Pt/Ru(0001), 300 °C, 10000 Pa was studied in VASP (RPBE), where its lowest exchange energy E_ex with the second layer equals 0.61 eV, its O + H activation energy E_a equals 0.96 eV, its barrier for the reaction of OH with atomic hydrogen equals 0.60 eV and its decimal logarithm of the time required for cleaning, in s equals -3.16.
Within VASP (RPBE), Au(111) with a top layer of Au3In (temp. 300 °C, pressure 100 Pa) is found to have a lowest exchange energy E_ex with the second layer of 0.04 eV, an O + H activation energy E_a of 0.55 eV and a barrier for the reaction of OH with atomic hydrogen of 0.40 eV.
Within VASP (RPBE), Pt3Ge/Ru(0001) at +1.5% strain, 250 °C is found to have a lowest exchange energy E_ex with the second layer of 0.90 eV, a ν(M–CO) of atop CO of 449 1/cm, a C–O stretching frequency of atop CO of 2073 1/cm, a thermal desorption temperature of 262 K and a CO surface coverage of 0.00 ML.
the −2% strained Rh3Au/Os(0001) surface at 10000 Pa and 110 °C was studied in our DFT code (PBE), where its lowest exchange energy E_ex with the second layer equals 0.74 eV, its O + H activation energy E_a equals 1.14 eV and its decimal logarithm of the time required for cleaning, in s equals 0.57.
Os(0001) (ε = +1.5%, T = 250 °C, p = 10000 Pa) was studied in RPBE, where its lowest exchange energy E_ex with the second layer equals 0.00 eV, its O + H activation energy E_a equals 1.67 eV and its barrier for the reaction of OH with atomic hydrogen equals 0.84 eV.
Pt3Sn/Pt(111) at +1.5% strain, 150 °C was studied in VASP (RPBE), where its lowest exchange energy E_ex with the second layer equals 0.23 eV, its thermal desorption temperature equals 368 K and its CO surface coverage equals 0.27 ML.
a surface layer of Pt3Au on the (111) face of iridium was studied in VASP (RPBE), where its lowest exchange energy E_ex with the second layer equals 0.79 eV, its overpotential η of oxygen reduction equals 0.512 V, its HER overpotential equals 0.03 V and its dissolution potential U_diss equals 1.33 V.
Rh/Ru(0001), 170 °C, 100 Pa was studied in RPBE, where its lowest exchange energy E_ex with the second layer equals 0.43 eV, its O + H activation energy E_a equals 1.18 eV and its barrier for the reaction of OH with atomic hydrogen equals 0.83 eV.
Within RPBE, Rh(111) with a lattice strain of +1% is found to have a lowest exchange energy E_ex with the second layer of 0.00 eV and a deviation of OH above the scaling line of 0.02 eV.
Pt(111) with a top layer of Pt3Au (temp. 400 °C, pressure 100 Pa) was studied in VASP (RPBE), where its lowest exchange energy E_ex with the second layer equals 0.37 eV, its barrier for the reaction of OH with atomic hydrogen equals 0.68 eV and its decimal logarithm of the time required for cleaning, in s equals -2.08.
Within RPBE, the −2% strained Pt3In/Ru(0001) surface at 1 Pa and 25 °C is found to have a lowest exchange energy E_ex with the second layer of 1.30 eV, an O + H activation energy E_a of 0.49 eV and a barrier for the reaction of OH with atomic hydrogen of 0.16 eV.
Within our DFT code (PBE), Pt(111) with a lattice strain of +1% is found to have a lowest exchange energy E_ex with the second layer of 0.00 eV, a deviation of OH above the scaling line of 0.32 eV, an overpotential η of oxygen reduction of 0.780 V and a dissolution potential U_diss of 1.18 V.
Within our DFT code (PBE), Cu/Ni(111), 250 °C, 100 Pa is found to have a lowest exchange energy E_ex with the second layer of 0.28 eV, an O + H activation energy E_a of 1.16 eV and a decimal logarithm of the time required for cleaning, in s of -0.75.
Within VASP (RPBE), the Ni3Ag overlayer on Ni(111) (+2% strain, 277 °C) is found to have a lowest exchange energy E_ex with the second layer of 1.04 eV, an adsorption energy of CO of -1.46 eV, a C–O stretching frequency of atop CO of 2020 1/cm and a CO surface coverage of 0.33 ML.
Cu(111) (ε = −1%, T = 150 °C, p = 10000 Pa) was studied in our DFT code (PBE), where its lowest exchange energy E_ex with the second layer equals 0.00 eV, its O + H activation energy E_a equals 1.10 eV and its decimal logarithm of the time required for cleaning, in s equals -0.14.
Within VASP (RPBE), Ru(0001) with a top layer of Pt3Pd (temp. 60 °C, pressure 2000 Pa) is found to have a lowest exchange energy E_ex with the second layer of 0.81 eV, an O + H activation energy E_a of 1.00 eV, a barrier for the reaction of OH with atomic hydrogen of 0.65 eV and a decimal logarithm of the time required for cleaning, in s of 2.18.
Ru3Pt/Ru(0001), 175 °C, 1000 Pa was studied in RPBE, where its lowest exchange energy E_ex with the second layer equals 1.02 eV, its O + H activation energy E_a equals 1.51 eV and its barrier for the reaction of OH with atomic hydrogen equals 1.03 eV.
Within RPBE, the Au3Pd/Pd/Pt(111) system at a strain of −1% and a temperature of 150 °C is found to have a lowest exchange energy E_ex with the second layer of 0.29 eV and an adsorption energy of CO of -0.815 eV.
Cu/Rh(111) under +2% strain at 400 °C and 10000 Pa was studied in our DFT code (PBE), where its lowest exchange energy E_ex with the second layer equals 0.43 eV, its O + H activation energy E_a equals 1.10 eV and its decimal logarithm of the time required for cleaning, in s equals -3.87.
Cu3Pd/Cu(111) at +2% strain, 400 °C, 100 Pa was studied in RPBE, where its lowest exchange energy E_ex with the second layer equals 0.14 eV and its O + H activation energy E_a equals 0.85 eV.
Within RPBE, the Ag3Pd layer on the (111) face of palladium held at 150 °C is found to have a lowest exchange energy E_ex with the second layer of 0.15 eV.